DFT results

Calculations on Sn2Al2FeMn (P-4m2) with PBE yield a magnetization M of 0.37 μ_B/atom.
Calculations on a VTa(100) slab (P21/m) (8.3 Å film) with SevenNet-0 (machine-learned potential) yield a surface energy of 2.99 J m⁻².
Calculations on a neutral Y vacancy in YRu3B2 (P6/mmm) (36-atom cell) with PBEsol yield an average outward relaxation of the first-neighbor shell around the defect of -0.012 Å and a maximum displacement of a host atom from its unrelaxed position of 0.385 Å.
Calculations on Nb2WMo2 (R-3m) with r²SCAN+rVV10 (remark: doubtful: it includes the strain energy of another functional's geometry) yield a formation energy from the elements of -0.09 eV atom⁻¹.